First-principles data

[DFT-PBEsol] γ'-molybdenum monocarbide (space group P63/mmc), constrained to the MoN lattice: density of states N(E) averaged over approximately E_F ± 0.2 eV = 0.325 states/eV per atom
[WC] orthorhombic HFeS2 (space group Pnnm): density of states N(E) averaged over approximately E_F ± 0.2 eV = 0.367 states/eV per atom, spin polarization around the Fermi energy = 6.84 %, largest local spin magnetic moment μ_spin = 0.712 μB